Computed values

formula	symmetry	system	theory	remark	result
Ca2AlO4	I4/mmm	-	SevenNet-0 (machine-learned potential)	-	volume 11.8 Å³ per atom
AgPS	No. 62	(001) in-plane biaxial strain of -2.4%	SG4	-	volume 19.4 Å³ per atom
SrBe2PAs	No. 107	-	PBEsol	-	bulk modulus 71 GPa
ordered ZnS0.5Se0.5	No. 122	(110) in-plane biaxial strain of +1%	Stillinger-Weber (force field)	-	lowest optical phonon at the zone centre (negative if imaginary) 121.6 cm⁻¹
ordered W0.5Mo0.5Pt	No. 47	-	WC	-	density of states within about 0.2 eV of the Fermi level 0.785 states/eV per atom; mean Fermi velocity 3.727 10⁵ m/s
Sr2PbO4-type Cd2SnO4	-	-	r2SCAN+D3(BJ)	doubtful: it includes the strain energy of another functional's geometry	formation energy -1.59 eV per atom
ordered Cs0.4K0.6Cl0.2I0.8	No. 71	-	PBEsol	-	hole mass (harmonic mean over directions) 1.565 m_e; shear modulus (Hill average) 5.56 GPa; Young's modulus (Hill average) 14.40 GPa; highest zone-centre vibration of the computed cell 137.4 cm⁻¹; Poisson's ratio (Hill average) 0.295; longitudinal speed of sound in a polycrystal 2.389 km/s
Y6Al2C	Fm-3m	on the lattice of Y6Al2O	SCAN+rVV10	doubtful: the average over energy may be far from the value at the Fermi level itself, and can even change the other way	density of states within about 0.2 eV of the Fermi level 0.630 states/eV per atom
CsInBr3	Imm2	-4.5% biaxial strain in the (001) plane, other dimensions held	HSE06	-	calculated band gap 3.54 eV
Hf2InC MAX phase	No. 194	-	HSE06	-	volume 17.6 Å³ per atom
RbNaPtF6	No. 149	-	r2SCAN	-	calculated band gap 3.41 eV
RbScTe2	No. 194	(0001) in-plane biaxial strain of +0.8%	PBEsol	-	calculated smallest direct gap 1.352 eV
MgScTi	No. 156	-	HSE06	-	formation energy 0.10 eV per atom
Y2ScGa6	No. 191	-	LAK	-	density of states within about 0.2 eV of the Fermi level 0.409 states/eV per atom
Ta2CuAl	No. 139	-	PET-OMAD-S (machine-learned potential)	-	elastic constant C44 120.2 GPa; Poisson's ratio (Hill average) 0.311
AgGeP	No. 160	-	PBEsol	doubtful	mean electronic relative permittivity 13.56; long-wavelength refractive index (mean over directions) 3.683